Computed values

formula & space group & method & unscreened plasma energy of free electrons [eV] & least unscreened plasma energy over polarisations [eV] & lowest plasmon [eV] & plasmonic quality −ε1/ε2 at 633 nm & sunlight absorbed by an opaque piece [%] & daylight through a 10 nm film [%] \\
\hline
tetragonal ordered Sr$_{0.2}$Ca$_{0.8}$Pd & P4/mmm & r²SCAN & 4.02 & 3.94 & 9.71 & 1.3 & 33 & 47 \\